DFT results

CrGaSe3 [P21/m], sheet, 2L
functional: DFT (r2SCAN)
electron affinity: 4.77 eV